Computed values

HSE06 predicts that a near-interface H interstitial at Al2O3 on Al0.25Ga0.75N(0001) (1.4 Å into the amorphous Al2O3 from interface 1, the Ga face, (0001), of Al0.25Ga0.75N against Al2O3, bonded to 1 H at charge +1, bonded to 1 Al + 1 Ga at charge -1) (remark: one site in one model; a metastable level; the defect moves or rebonds away from this site; its depth differs with its charge; this method missed its lab check) has a thermodynamic charge-state transition energy (0/-1) from the valence band top of Al0.25Ga0.75N of 2.65 eV, a distance below the Al0.25Ga0.75N CBM of the Fermi level at which charge states 0 and -1 have equal formation energy of 1.07 eV, a (0/-1) charge transition level above the a-Al2O3 VBM of 2.99 eV and an energy from the 0/-1 transition level up to the amorphous Al2O3 CBM of 2.45 eV.
TASK gives a Ga dangling bond (backed by three N) with added F near the interface of SiO2 on the polar faces of Al0.25Ga0.75N (0.5 Å into the Al0.25Ga0.75N from interface 1, the metal face, (0001), of Al0.25Ga0.75N against SiO2) (remark: one site in one model; a lower structure may be missing; the passivant doesn't stay bonded at the defect; the defect moves or rebonds away from this site; the same calculation in HSE06 missed its lab check) a thermodynamic charge-state transition energy (0/-1) from the valence band top of Al0.25Ga0.75N of 3.06 eV.